Calculated properties

one O2 molecule on free-standing monolayer 1H-MoS2 with one Mo vacancy was studied in RPBE-D3(0) on r2SCAN+rVV10 geometries (remark: r2SCAN+rVV10 missed its lab check on the few such cases measured; one such state, which may not be the lowest), where its ΔE for dissociative chemisorption from the free gas equals -0.92 eV.
A Mn(Ge) center in rutile germanium oxide (P42/mnm) (under the most favourable growth conditions for the dopant, Δμ_Mn = -4 eV and Δμ_Ge = -3.25 eV relative to the elemental phases) was studied in r2SCAN with HSE06 band edges (remark: a lower state may be missing; not checked against measurements), where its defect formation energy ΔHD,q (q = +1, EF = EV) equals 0.99 eV.
Within r2SCAN+rVV10, the band of the O-H stretch of OH bonded to Si (one mode per cell) at the reacting site before the step Mg-O-H* + HfCl4 → Mg-O-HfCl3* + HCl (earlier: MgCp2 binds at O-H and loses Cp as CpH, then H2O replaces the grafted group's Cp with OH, releasing CpH) on low-cristobalite SiO2(101) (single-silanol coverage: 4.9 nm⁻²) (simulation cell of 1.6 nm²) (remark: not checked against measurements; other bonds also changed, which the equation doesn't show) is found to have an infrared band strength per cell for out-of-plane polarisation of 4.6 km/mol.
Within HISS, the H(i)-O(N) complex in wurtzite gallium mononitride (total magnetic moment 1 μB for q = +1 and 0 μB for q = 0, metastable configuration at q = 0) (remark: one charge is never the lowest (negative U); the pair isn't bound at some charges; this method missed its lab check) is found to have a transition level ε(+/0) measured from the VBM of 3.45 eV and a transition level ε(+/0) measured down from the CBM of 0.61 eV.
Within PBEsol + non-self-consistent spin-orbit coupling on rescaled r2SCAN geometries, a free-standing 0.87 nm diameter [110] nanowire of Mo3Si (Pm-3n) (28 atoms per repeat, as Mo21Si7) is found to have a N(EF) of 0.442 states/(eV atom).
A Hf atom (in Cl2HHfO; bonded to O and 2 Cl, and to 3 O of the surface) of the adsorbed product of the step O-HfCl3* + H2O → O-HfCl2(OH)* + HCl (earlier: HfCl4 binds at O-H and loses Cl as HCl) on monoclinic HfO2(001) hydroxylated to 7.6 bridged OH groups/nm² (at a coverage of 0.95/nm²) was studied in r2SCAN ΔSCF on r2SCAN+rVV10 geometries (remark: its lab check passed, but had no case like this; its calibration, in a metal, may not carry over; the product may have lower forms; less sure for a transition metal in a compound), where its BE(Hf 4f7/2) relative to E_vac of the surface prior to adsorption (single-line experimental calibration) equals 21.89 eV.
C on O's site next to Ga on Hf's site in HfZrO4 (Pc) (polar orthorhombic phase, Hf and Zr in alternate (001) planes, charge +1, at a 4-fold site of O, C1 symmetry, local vibrational mode: the 2nd highest of 2, an asymmetric O-C-Zr stretch) was studied in r2SCAN meta-GGA (remark: may lie within the host's longitudinal optical band), where its KE(defect C)/KE(mode) equals 0.48, its squared amplitude of the normalised mass-weighted eigenvector on one O atom at a distance of 1.45 Å from the defect C equals 0.20 and its squared amplitude of the normalised mass-weighted eigenvector on one O atom at a distance of 1.50 Å from the defect C equals 0.04.
Within r2SCAN+rVV10//rev-vdW-DF2, the reaction Ru(dmpd)2* → Ru(dmpd)* + dmpd* on Ru(0001) precovered with 3.8 NH per nm² (1.59 nm² cell, dmpd: 2,4-dimethylpentadienyl) (remark: the same calculation in rev-vdW-DF2 missed its lab check on clean surfaces' barriers; the path may rise further; only an estimate, as no saddle converged) is found to have an activation barrier relative to the adsorbed reactant of 0.37 eV.
The Te(Si)-Ge(Si) complex in diamond cubic elemental silicon (Fd-3m) (total magnetic moment 0 μB for q = +2 and 1 μB for q = +1) was studied in r2SCAN meta-GGA (remark: this method missed its lab check), where its transition level ε(2+/+) measured from the VBM equals 0.41 eV and its transition level ε(2+/+) measured down from the CBM equals 0.36 eV.
An H atom (of a hydroxyl; nearest O at 0.995 and 1.67 Å; its O has Zn at 2.03 Å (which has 4 O), Zn at 2.12 Å (5 O), In at 2.14 Å (5 O)) at interstitial H (charge +1; as a hydroxyl; nearest metals Zn at 2.4 Å, Zn at 2.4 Å, Zn at 2.4 Å, Zn at 2.6 Å and In at 2.7 Å) in amorphous indium gallium zinc oxide with an atomic ratio of In:Ga:Zn = 1:1:4 was studied in HSE06 on r2SCAN geometries (remark: such values missed their lab check, which had only other elements; a learned potential made the glass; includes a lasting rearrangement of the glass), where its nuclear quadrupole coupling constant C_Q of ²H equals 0.202 MHz and its asymmetry parameter η of the electric field gradient tensor equals 0.05.
An O atom (bonded to 1 B at 1.39 Å, 1 Si at 1.64 Å and 1 Mo at 2.38 Å; bonded to the added B; 2.3 Å into the amorphous SiO2 from the electrode's outer plane) at interstitial B (1.7 Å into the amorphous SiO2 from the electrode's outer plane) in a stack of amorphous SiO2 between Mo(110) electrodes with 1.8 more O per nm² was studied in LAK ΔSCF on r2SCAN geometries (remark: atoms' shifts narrowly missed their lab check; one small model of the interface; the stack has a lower, rebuilt form; includes a wider rearrangement of the stack; the shift's zero is unsure by a few tenths of an eV), where its O 1s XPS chemical shift from the mean binding energy 3–5.5 Å from the metal electrode in defect-free amorphous SiO2 equals 0.02 eV.
Ir(cyclo[C(CH2)CHCHCHCH])(cod) adsorbed on Ir(100) (cod: 1,5-cyclooctadiene) was studied in rev-vdW-DF2 (remark: this method missed its lab check; an adsorbate's ring lies on the surface, and has nearly left its metal), where its formation energy referenced to solid Ir and gas-phase CH4 and H2 equals 10.19 eV.
An O atom (bonded to 3 Ga; 2.96 Å from the defect) at an O vacancy holding two H (charge 0; as two H on metals; the missing O was bonded to 3 Ga; nearest metals Ga at 1.7 Å, Ga at 1.9 Å, Ga at 2.0 Å, Ga at 3.2 Å and Zn at 3.2 Å) in amorphous Ga-Zn oxide (Ga:Zn = 5:1) was studied in HSE06 on r2SCAN geometries (remark: such values missed their lab check; a learned potential made the glass; includes a lasting rearrangement of the glass), where its C_Q (e²qQ/h) of ¹⁷O equals 5.87 MHz.
Within BEEF-vdW on rescaled rev-vdW-DF2 geometries, S in place of one Ti atom 4.6 Å below the Si/Ti-terminated C54-TiSi2(131) surface (axes a < b < c, S relaxes off the site) (remark: the same calculation in rev-vdW-DF2 missed its lab check on pure metals) is found to have a substitution energy of S for Ti (S referenced to gas-phase H2S minus H2, Ti to solid Ti) of 3.74 eV.
A surface Co atom (bonded to H and 9 Co; 0.1 Å above the adsorbate-free surface's top heavy atom) beside intact adsorbed SiH(NMe2)3 on clean Co(0001) (at a coverage of 1.19/nm²) was studied in PBEsol ΔSCF on r2SCAN+rVV10 geometries (remark: its lab check passed, but had no case like this; at best metastable, as a reacted form is lower; about the mean of a spin-split line), where its Co 2p3/2 binding energy shift relative to the substrate peak equals -0.14 eV.
Within B3LYP-D4/C-PCM, the second transition state in the aqueous cleavage of the Ga-O bond of Ga(OH)2(H2O)-OIn(OH)2(H2O) (a cluster model of an oxide of In, Ga, Zn or Sn, such as IGZO or ITO) by HF2⁻ (3 further explicit waters, etchant at 1 mol/L, a path on which the metal first binds the new group; at this point: Ga-F forms) is found to have an imaginary frequency magnitude of 65 cm⁻¹.
P on Si's site near Si on Ti's site in orthorhombic titanium monosilicide (Pnma) was studied in r2SCAN meta-GGA, where its relaxation volume V_rel calculated with a supercell of 192 lattice sites equals 0.8 Å3, its shortest defect–Si distance equals 2.40 Å and its Bader net charge of the phosphorus atom forming the defect equals -1.62 e.
the gas-phase dissociative electron attachment e⁻ + Ge(allyl)2 → Ge(allyl) + allyl⁻ was studied in CCSD(T)//ωB97X-D3(BJ) (remark: not checked against measurements), where its thermodynamic threshold (T = 0 K) equals 1.64 eV.
Within a collision-limit estimate on r2SCAN-D4//PBE0-D3(BJ), the gas-phase reaction Mn(OAc)2 → Mn(OAc) + OAc (remark: not checked against measurements) is found to have a log10 of an upper bound on the high-pressure rate constant in s⁻¹ at 200 °C of -28.7, a log10 of an upper bound on the high-pressure rate constant in s⁻¹ at 300 °C of -20.4 and a log10 of an upper bound on the high-pressure rate constant in s⁻¹ at 400 °C of -14.5.
Within HISS, the C(Si)-Al(Si) complex in beta-trisilicon tetranitride (total magnetic moment 1 μB for q = 0 and 0 μB for q = -1, metastable configuration at q = -1) is found to have a ΔQ (0/-1) of 1.19 amu^½ Å and a maximum atomic displacement between charge states 0 and -1 of 0.14 Å.
the aqueous reaction with reactants S(O)2(OH)(OOH) and GeH(SiH3)3 and products H2SO4 and GeH(SiH3)2(OSiH3) (undissociated species, c = 1 mol/L, pure H2O as implicit solvent only) was studied in PBE0-D3(BJ)/SMD//B3LYP-D4 (remark: checked against only a few measurements), where its reaction Gibbs energy ΔrG at 25 °C equals -411.6 kJ/mol.
A Mo(i) center in α-aluminium oxide (total magnetic moment 1 μB for q = +5 and 2 μB for q = +4) was studied in HISS (remark: the same atoms are lower as another defect; an unsure charge correction; such values missed their lab check), where its photon energy of vertical emission on electron capture at charge +5, if radiative equals 7.41 eV and its E_abs for hole photoemission to the valence band from q = +5 (vertical) equals 2.04 eV.
Within r2SCAN with semicore states, an O atom (bonded to 4 In at 2.09 to 2.35 Å) in a-In2O3 (defect-free quenched configuration #6) (remark: such values missed their lab check; a learned potential made the glass) is found to have a C_Q (e²qQ/h) of ¹⁷O of -1.80 MHz.
Within LAK ΔSCF on r2SCAN geometries, an O atom (neighbours Ga at 1.83 Å (which has 4 O), Ga at 1.84 Å (4 O), Ga at 1.93 Å (4 O); 3.35 Å from the defect) at an O vacancy holding one H (charge +1; as H on metal; the missing O was bonded to 1 Ga and 2 Zn; nearest metals Zn at 1.7 Å, Zn at 2.0 Å, Ga at 2.9 Å, Ga at 3.0 Å and Ga at 3.4 Å) in amorphous ternary oxide containing gallium and zinc in a mole ratio of 1 to 1 (remark: not checked against measurements; a learned potential made the glass; without the cell's charged background, about 0.2 eV higher per unit of positive charge) is found to have a ΔEB(O 1s) with respect to the pristine-film O average of 0.59 eV.